DFT results

ordered In0.2Ga0.2Al0.6P (space group Imm2) by r2SCAN (remark: without LO-TO splitting) → highest zone-center phonon frequency 470 cm⁻¹
NiZnTe (space group F-43m) by HSE06 (remark: without LO-TO splitting) → highest zone-center phonon frequency 159 cm⁻¹
Ti3Cu2 (space group I4/mmm), at the lattice parameters of Zr3Cu2 by PBEsol (remark: without LO-TO splitting) → highest zone-center phonon frequency 177 cm⁻¹
CaLaMg4 (space group Imm2), at the lattice parameters of CaLaIn4 by r2SCAN (remark: without LO-TO splitting) → highest zone-center phonon frequency 282 cm⁻¹
ScZrRuRh (space group F-43m) by PBEsol (remark: without LO-TO splitting) → highest zone-center phonon frequency 254 cm⁻¹
CsCuCdS2 (space group Cmme) by r2SCAN (remark: without LO-TO splitting) → highest zone-center phonon frequency 392 cm⁻¹
MgCd5S2Te4 (space group P3m1), P = 6 GPa by PBEsol (remark: without LO-TO splitting) → highest zone-center phonon frequency 407 cm⁻¹
ordered In0.75Ga0.25As0.75Sb0.25 (space group Pmm2) by MACE-MPA-0 (machine-learned potential) (remark: without LO-TO splitting) → highest zone-center phonon frequency 218 cm⁻¹
orthorhombic nickel germanide, +2% [001] uniaxial strain, lateral dimensions fixed by r2SCAN (remark: without LO-TO splitting) → highest zone-center phonon frequency 271 cm⁻¹
In2AuAg (space group Fm-3m) by PET-OMAD-S (machine-learned potential) (remark: without LO-TO splitting) → highest zone-center phonon frequency 107 cm⁻¹
Ti2TaAl3 (space group Cmmm) by PBEsol (remark: without LO-TO splitting) → highest zone-center phonon frequency 321 cm⁻¹
Y2ZnSi (space group Amm2) by PBEsol (remark: without LO-TO splitting) → highest zone-center phonon frequency 292 cm⁻¹
ordered Cs0.5Rb0.25K0.25F (space group P2/m), at the lattice parameters of Cs2RbTlF4 by PBEsol (remark: without LO-TO splitting) → highest zone-center phonon frequency 236 cm⁻¹
AlSiTe (space group R-3m), strained +4.5% in shear between [1-100] and [0001] by r2SCAN+rVV10 (remark: without LO-TO splitting) → highest zone-center phonon frequency 488 cm⁻¹
Zr2V3Ir (space group R-3m) by MACE-MPA-0 (machine-learned potential) (remark: without LO-TO splitting) → highest zone-center phonon frequency 218 cm⁻¹
ordered Rb0.5Li0.5HCl2 (space group I422) by r2SCAN (remark: without LO-TO splitting) → highest zone-center phonon frequency 878 cm⁻¹
ZrNi6Al (space group P4/mmm), under biaxial strain of -1.5% in the (110) plane by MACE-MPA-0 (machine-learned potential) (remark: without LO-TO splitting) → highest zone-center phonon frequency 306 cm⁻¹
Ga5AlAs2Sb4 (space group P3m1) by PET-OMAD-S (machine-learned potential) (remark: without LO-TO splitting) → highest zone-center phonon frequency 324 cm⁻¹
Ga7P3As2Sb2 (space group R3m) by PET-OMat-S (machine-learned potential) (remark: without LO-TO splitting) → highest zone-center phonon frequency 347 cm⁻¹
Mo3Al5 (space group Cmmm) by PBEsol (remark: without LO-TO splitting) → highest zone-center phonon frequency 398 cm⁻¹
SrAgO2 (space group P4/mmm), +0.8% strain applied along the [001] axis by HSE06 (remark: without LO-TO splitting) → highest zone-center phonon frequency 559 cm⁻¹
CdHg3Te4 (space group R3m), at 0.5 GPa by LDA (remark: without LO-TO splitting) → highest zone-center phonon frequency 159 cm⁻¹
LiTaTe2 (space group P63/mmc) by HSE06 (remark: without LO-TO splitting) → highest zone-center phonon frequency 343 cm⁻¹
GaB2P3 (space group P3m1) by HSE06 (remark: without LO-TO splitting) → highest zone-center phonon frequency 786 cm⁻¹
MgFeNi2C (space group P4/mmm), -0.5% strain applied along the [100] axis by r2SCAN (remark: doubtful; without LO-TO splitting) → highest zone-center phonon frequency 595 cm⁻¹
Nb2PdNiZn2In2 (space group P-4m2) by MACE-MPA-0 (machine-learned potential) (remark: doubtful: it relaxed to a cell whose proportions differ from the given one's by over 8%; without LO-TO splitting) → highest zone-center phonon frequency 224 cm⁻¹
MgSc2Pd3 (space group P4/mmm), +2.4% uniaxial strain along [110] by PBEsol (remark: without LO-TO splitting) → highest zone-center phonon frequency 287 cm⁻¹
Nb2Fe (space group I4/mcm) by PBEsol (remark: without LO-TO splitting) → highest zone-center phonon frequency 298 cm⁻¹
NiAs-type titanium monoselenide, +2% biaxial (11-20) strain at constant perpendicular cell length by LDA (remark: without LO-TO splitting) → highest zone-center phonon frequency 260 cm⁻¹
MgNi2Ga (space group P4/mmm), at the lattice parameters of MgPd2Ga by r2SCAN (remark: without LO-TO splitting) → highest zone-center phonon frequency 265 cm⁻¹
Co2AlSi (space group Fm-3m), under biaxial strain of -0.8% in the (110) plane by MACE-MPA-0 (machine-learned potential) (remark: without LO-TO splitting) → highest zone-center phonon frequency 378 cm⁻¹
In2Ga2BAs5 (space group I-4m2) by GFN1-xTB (tight binding) (remark: without LO-TO splitting) → highest zone-center phonon frequency 519 cm⁻¹